First-principles data

## Ga substituting for Hf near the a-HfO2/a-In3GaZn2O8 interface, 5.8 Å into the amorphous HfO2 from interface 2, at a site bonded to 6 O
HSE results
remark: one site in one model; a metastable level; this method missed its lab check
E − EV of amorphous In3GaZn2O8 for the vertical 0 → -1 transition: 2.42 eV
energy gained by relaxing the defect in charge state -1 from the geometry of charge state 0: 1.41 eV
mass-weighted atomic displacement on charge capture or emission, ΔQ (0/-1): 5.6 amu^½ Å

## potassium- and Ta-codoped perovskite BaTiO3 (4 K for Ba, 4 Ta for Ti, 8 f.u.), one quasi-random cell, stress-free, space group Cc, pseudocubic axes a ≤ b ≤ c
r²SCAN+rVV10 results
remark: not checked against measurements
cell length a: 3.988 Å
cell parameter along the b axis: 4.011 Å
cell length c: 4.011 Å
V_cell/Z: 64.16 Å3
average cation–anion–cation bond angle between linked octahedra: 175.5 °
largest departure of a unit-cell angle from 90°: 0.1 °

## (101) surface of α-cristobalite SiO2 with 4.9 Q³ silanols/nm², band of the antisymmetric C-H stretch of CH3 bonded to Al (6 modes per cell) at the reacting site after the step O-SiMe3* + [AlMe2(OiPr)]2 → O-Al2Me3(OiPr)2* + SiMe4 (earlier: SiMe3(NMe2) binds at O-H and loses NMe2 as HNMe2), 1.6 nm² cell
r²SCAN+rVV10 results
remark: such values missed their lab check in r2SCAN+rVV10; the product may have lower forms
intensity-weighted band centre (harmonic): 3070 cm^-1
anharmonic frequency (Morse estimate): 2941 cm^-1
harmonic wavenumber with deuterium substituted for hydrogen: 2268 cm^-1

## non-crystalline In–Ga–Zn oxide with [In]:[Ga]:[Zn] = 1:4:1, Ga atom (neighbours O at 1.84, 1.94, 2.00 and 2.06 Å; H at 1.57 Å; nearest metal Ga at 2.92 Å; 1.57 Å from the defect) at an O vacancy with one H 2.3 Å away (charge 0; as H on metal; the missing O was bonded to 1 In and 2 Ga; the metals nearest to the vacant site are Ga at 1.7 Å, Ga at 2.0 Å, In at 2.2 Å, Zn at 3.1 Å and Ga at 3.2 Å)
LAK on r²SCAN geometries results
remark: not checked against measurements; a learned potential made the glass; the isotropic part lacks core polarization; this form is never the stable one in HSE06
A_iso(⁶⁹Ga): -120 MHz
principal ⁶⁹Ga hyperfine coupling constant of smallest magnitude: -102 MHz
⁶⁹Ga HFC tensor principal value of intermediate magnitude: -128 MHz
principal ⁶⁹Ga HFCC (largest in magnitude): -129 MHz

## bare Nb(110), ordered monolayer of the carboxylic acid C9H18O2 (R-COOH → RCOO* + ½ H2, R = octyl)
optB88-vdW on rev-vdW-DF2 geometries results
remark: this kind of calculation missed its lab check; at one density or more, a carboxylate has bent over, and binds through its carbon too
most stable coverage by energy per molecule (among 3.72, 4.34 and 5.21): 3.72 molecules/nm²

## hydroxylated monoclinic HfO2(-111), with 2.3 terminal OH, 2.3 bridging OH and 2.3 H2O per nm², surface Hf atom (bonded to 8 O; 2.1 Å below the adsorbate-free surface's top heavy atom) beside reacted F2 (split into 2 × F (on Hf)), coverage 0.76 per nm²
r²SCAN ΔSCF on r²SCAN+rVV10 geometries results
remark: its lab check passed, but had no case like this; other products may be lower; less sure for a transition metal in a compound
Hf 4f7/2 core-level shift with respect to the substrate line: 0.18 eV
initial-state term of ΔEB(Hf 4f7/2) relative to the substrate line: 0.09 eV
final-state (screening) contribution to the Hf 4f7/2 binding energy shift from the substrate line: 0.09 eV

## amorphous indium-zinc oxide (2:1 In:Zn), O atom (bonded to 1 In and 3 Zn; 3.62 Å from the defect) at an O vacancy (charge 0; the missing O was bonded to 3 In and 1 Zn; nearest metals In at 1.7 Å, In at 2.2 Å, Zn at 2.3 Å, In at 2.7 Å and Zn at 3.4 Å)
r²SCAN results
remark: such values missed their lab check; a learned potential made the glass; it may ionize in a larger cell
nuclear quadrupole coupling constant C_Q of ¹⁷O: 1.48 MHz
electric field gradient asymmetry parameter: 0.32

## reaction Si3H8* → SiH3SiH2SiH2* + H* on Si-terminated PtSi(011) (axes b < a < c) precovered with 3.8 CH3 per nm², 1.58 nm² cell
RPBE//rev-vdW-DF2 results
remark: any barrier to entering the layer is left out
TS energy vs. gas-phase reactant: 1.05 eV

## initially bare Ag(111), after adsorbing 1.2 O per nm², reaction O(g) → O(surface), 0.86 nm² cell
r²SCAN+rVV10 results
remark: this method missed its lab check
average ΔE of reaction over the coverage range from zero to the present coverage: -3.49 eV

## cyclo[CCHCHCHCHCH] adsorbed on Ru/Si-terminated CsCl-type RuSi(110) precovered with 12.3 Si per nm², 0.97 nm² cell
RPBE//rev-vdW-DF2 results
remark: the same calculation in rev-vdW-DF2 missed its lab check on clean surfaces; the surface itself rearranges
formation energy with CH4(g) and H2(g) as reference states: 7.71 eV
E_ads − E_ads(clean surface), positive if weaker: -0.44 eV

## corundum (Al2O3), Y-on-Al substitution next to a F-on-O substitution, charge 0, spin 1/2, about C1 symmetry, nucleus: O with 3 Al at 1.77 to 1.91 Å and 1 Y at 2.22 Å, 2.22 Å from the atom with the most spin
HSE results
remark: this charge is never the stable one
atomic p spin population ρp (PAW sphere): 0.030 electrons

## surface reaction HCOOH(ad) → CHOH(ad) + O(ad) on ethylbenzene-modified Ru(10-15) (1.8 molecules nm⁻²), 1.69 nm² cell, PhEt: ethylbenzene
harmonic transition-state theory on r²SCAN+rVV10//rev-vdW-DF2 results
remark: the same calculation in rev-vdW-DF2 missed its lab check on clean surfaces' barriers; an adsorbed state may be short-lived
log10 kf(200 °C) in s⁻¹: 4.1
log10 kf(300 °C) in s⁻¹: 5.5
log10 kf(400 °C) in s⁻¹: 6.6

## third transition state in the aqueous cleavage of the Si-Si bond of SiF3-SiH3 (a cluster model of silicon) by F⁻ with NH4⁺, 3 further explicit waters, etchant at 1 mol/L, its parts already together, associative path; at this point: Si-Si breaks
B3LYP-D4/C-PCM results
length of the Si–Si bond to the leaving group: 3.712 Å
magnitude of the unstable-mode frequency: 42 cm^-1

## ordered Hf0.5Zr0.5O2 (space group Pc, No. 7), Ta-on-Hf substitution next to an Al-on-Zr substitution, polar orthorhombic phase, Hf and Zr in alternate (001) planes, charge +1, spin 1/2, about C1 symmetry, nucleus: Ta with 7 O at 1.93 to 2.22 Å, part of the defect, 3.25 Å from the atom with the most spin
r²SCAN on HSE06 geometries results
remark: a lower, rearranged state exists
spin-up minus spin-down electron count in the atom's Voronoi cell: -0.003 electrons

## β-Si3N4(0001) (F: 6.0 nm⁻², NH: 6.0 nm⁻²), etch step (*N)2SiF2 + FNO(g) → (*N)SiF3 + *N(NO) (FNO breaking the Si-N back bond; once the site has reacted with 1 HF; the site also has a dative bond to *NH2), 1.50 nm² cell
HSE06-D3(BJ)//r²SCAN+rVV10 results
remark: not checked against measurements
E_ads of the reactant (negative if bound): -0.24 eV
energy of reaction (infinitely separated reactants to product): 0.26 eV

## zinc-blende AlAs (space group F-43m), In migration by the interstitial mechanism, path: the lowest for long-range travel, charge +3
HSE results
remark: a rival form or path lies close; not checked against measurements
lowest principal component of the activation elastic dipole tensor, transition state minus the orientation average of the ground state (positive if the crystal expands): -4.6 eV
intermediate principal value of the saddle-point elastic dipole tensor relative to the orientation-averaged ground state (positive = expansive): -1.8 eV
highest principal value of the activation elastic dipole tensor (saddle point minus orientation-averaged ground state, positive for expansion): 3.6 eV

## wz-AlN:Sr,Hf with 12.5% Sr and 12.5% Hf as percentages of all cation sites, stress-free, one quasi-random Al36Sr6Hf6N48 cell
GGA-PBEsol results
remark: not checked against measurements
a-axis lattice parameter: 3.277 Å
c-axis length: 5.159 Å

## 4H-SiC (space group P63mc), Mg on Si's site next to N on C's site, 4H polytype, charge +1, spin 1, on the hexagonal site of C and the quasi-cubic site of Si, about Cs symmetry, nucleus: Mg with 1 N at 2.04 Å and 3 C at 2.13 to 2.14 Å, part of the defect, 2.13 Å from the atom with the most spin
HSE results
²⁵Mg quadrupolar coupling constant CQ: -9.25 MHz
asymmetry parameter η: 0.13
spin-up minus spin-down electron count in the atom's Voronoi cell: 0.098 electrons
s-orbital spin population in the atom's PAW sphere: -0.009 electrons
atomic p spin population ρp (PAW sphere): 0.037 electrons
integrated d spin density inside the atomic PAW sphere: 0.014 electrons

## non-crystalline In–Ga–Zn oxide with [In]:[Ga]:[Zn] = 1:1:2, Ga atom (bonded to 4 O; 3.06 Å from the defect) at interstitial H (charge +1; as a hydroxyl; nearest metals Ga at 2.5 Å, In at 2.7 Å, Zn at 2.7 Å, Zn at 2.7 Å and Zn at 2.9 Å)
HSE06 on r²SCAN geometries results
remark: such values missed their lab check; a learned potential made the glass
quadrupole interaction constant C_Q of the ⁷¹Ga nucleus: 27.5 MHz

## non-crystalline In–Ga–Zn oxide with [In]:[Ga]:[Zn] = 5:1:3, Ga atom (bonded to 4 O; 3.88 Å from the defect) at an O vacancy (charge 0; the missing O was bonded to 2 In, 1 Ga and 1 Zn; nearest metals In at 1.7 Å, In at 1.9 Å, Zn at 2.6 Å, Ga at 3.2 Å and Ga at 3.3 Å)
r²SCAN results
remark: such values missed their lab check; a learned potential made the glass
quadrupole interaction constant C_Q of the ⁷¹Ga nucleus: -11.0 MHz
electric field gradient asymmetry parameter: 0.89

## adsorbed RuF5 reacting with adsorbed Al to give adsorbed RuF4 plus adsorbed AlF on the Al-terminated (100) surface of RuAl precovered with 14.9 Al per nm², 1.07 nm² cell
RPBE//rev-vdW-DF2 results
remark: the surface itself rearranges; it may split as it lands; the layer is metastable; the barrier may be too low, as DFT didn't follow the whole path; further bonds break past the saddle
transition-state energy relative to the separately adsorbed reactants: 0.39 eV

## amorphous Ga-Zn oxide (Ga:Zn = 1:2), O atom (bonded to 4 Zn; to 3 Zn without the defect; 3.28 Å from the defect) at interstitial H (charge +1; as a hydroxyl; nearest metals Ga at 2.5 Å, Zn at 2.5 Å, Zn at 2.8 Å, Ga at 3.0 Å and Zn at 3.3 Å)
r²SCAN results
remark: such values missed their lab check; a learned potential made the glass; includes a lasting rearrangement of the glass
nuclear quadrupole coupling constant C_Q of ¹⁷O: 2.34 MHz
electric field gradient asymmetry parameter: 0.37

## HfF4 (100), reaction Hf* + 4 F* + 2 H2O(g) → Hf vacancy + HfF2(OH)2(g) + 2 HF(g) at a top Hf atom (originally bonded to 6 F), 1.52 nm² cell
ωB97M-V//r²SCAN+rVV10 results
remark: r2SCAN+rVV10 missed its lab check on which materials etch
overall reaction energy per atom removed: 4.63 eV

## antiferrodistortive SrTiO3, Cd-on-Ti substitution, charge -1, spin 1/2, about C1 symmetry, nucleus: Sr with 11 O at 2.45 to 2.96 Å, 2.81 Å from the atom with the most spin
HSE results
remark: this charge is never the stable one; some of the distortion may be the host's own; the isotropic part lacks core polarization
⁸⁷Sr A-tensor principal component with the smallest absolute value: 3.46 MHz
strontium-87 hyperfine tensor eigenvalue with the middle absolute value: 3.81 MHz
⁸⁷Sr principal hyperfine coupling constant of largest magnitude: 4.11 MHz

## reaction Ni(EtCp)2(g) → Ni(s) + 19/2 C(s) + 9/2 CH4(g)
rev-vdW-DF2 results
remark: this method missed its lab check, putting depositions too far uphill
electronic reaction energy ΔEr: -5.77 eV
ΔG_rxn (200 °C, each gas at 1 bar): -7.82 eV
ΔG_rxn (300 °C, each gas at 1 bar): -8.19 eV
ΔG_rxn (400 °C, each gas at 1 bar): -8.54 eV

## non-crystalline In–Ga–Zn oxide with [In]:[Ga]:[Zn] = 2:3:1, Zn atom (bonded to 4 O; 2.13 Å from the defect) at an O vacancy holding one H (charge +1; as H on metal; the missing O was bonded to 1 In, 2 Ga and 1 Zn; nearest metals Ga at 2.0 Å, Zn at 2.1 Å, In at 2.3 Å, Ga at 2.4 Å and Ga at 3.4 Å)
r²SCAN results
remark: not checked against measurements; a learned potential made the glass; includes a lasting rearrangement of the glass; without the cell's charged background, about 0.2 eV higher per unit of positive charge; with the core hole its sign may differ
initial-state Zn 1s core-level binding energy shift relative to the Zn average in the defect-free film: -0.30 eV
initial-state contribution to the Zn 1s binding energy shift, referenced to the same atom with no defect present: -0.32 eV

## dissociative step Si2Cl6* → 2 SiCl3* on the Si-terminated TaSi2(10-12) slab precovered to 15.7 F nm⁻², 1.53 nm² cell
optB88-vdW//rev-vdW-DF2 results
remark: the same calculation in rev-vdW-DF2 missed its lab check on clean surfaces' barriers; the layer has a lower arrangement that the search missed; the barrier may be far too high, as the path may not begin at the reactant's lowest pose; the surface itself rearranges; counts from the reactant's rearranged layer; the top may be too high, as its layer is in a higher form than the reactant's; the search may have missed a lower arrangement of the layer; may include a further rebuilding of the surface; further bonds break past the saddle
TS energy vs. gas-phase reactant: 3.45 eV
difference in gas-referenced transition-state energy between the covered and clean surfaces (covered − clean): 3.46 eV

## zinc-blende SiGe (space group F-43m), interstitial vanadium (V, which isn't a vacancy), an ordered alloy, charge 0, spin 1/2, about C3v symmetry, nucleus: Si with 4 Ge at 2.39 to 2.40 Å, 4.6 Å from the atom with the most spin, mean of 6 alike
HSE results
remark: the ground state is unsure
spin-up minus spin-down electron count in the atom's Voronoi cell: -0.006 electrons
s-orbital spin population in the atom's PAW sphere: -0.002 electrons
atomic p spin population ρp (PAW sphere): -0.002 electrons

## hydroxylated wurtzite ZnO(10-10) (OH_t 3.0 nm⁻², OH_br 3.0 nm⁻², H2O 3.0 nm⁻²), Si atom (in Cl5Si2; bonded to 2 Cl and Si, and to O of the surface) of the adsorbed product of the step O-H* + Si2Cl6 → O-Si(SiCl3)Cl2* + HCl (SiCl3 = trichlorosilyl), coverage 0.75 per nm²
HSE06 ΔSCF on r²SCAN+rVV10 geometries results
remark: its lab check passed, but had no case like this; the product may have lower forms
Si 2p3/2 BE (vs. E_vac of the adsorbate-free surface, one-point calibration to experiment): 107.20 eV

## Ni2Si (space group Pnma), Zr migration by the vacancy mechanism, on Ni's site, paired with a vacancy of Ni, axes b < a < c
optB86b-vdW on r²SCAN geometries results
remark: not checked against measurements; an upper bound; activation energies built on it missed their lab check
activation energy for migration in the [100] direction: 1.73 eV
upper-bound migration barrier for diffusion in the (001) plane: 1.87 eV
upper bound on the barrier to 3D long-range migration, Em: 2.03 eV
highest saddle-point energy for solute jumps, relative to the most stable solute–vacancy pair: 1.66 eV

## a-InGaZnO (In:Ga:Zn = 4:2:3) with one O atom replaced by F, at an O site originally bonded to Ga at 1.83 Å, Zn at 2.03 Å, In at 2.18 Å
HSE06 (relaxed in HSE06) results
remark: a learned potential made the glass; not checked against measurements; one site in one model
Fermi level, counted upwards from the conduction band minimum, at which the ion takes two electrons and parts into a neutral O vacancy and a distant ion (charge +1): 0.74 eV

## splitting of surface-bound SiHCl3 into surface-bound SiCl3 and H on the Co/Si-terminated (100) face of CoSi already carrying 20.5 adsorbed cobalt atoms per square nanometer, 1.17 nm² cell
RPBE//rev-vdW-DF2 results
remark: the path may rise further; only an estimate, as no saddle converged; further bonds break past the saddle
TS energy vs. gas-phase reactant: 1.19 eV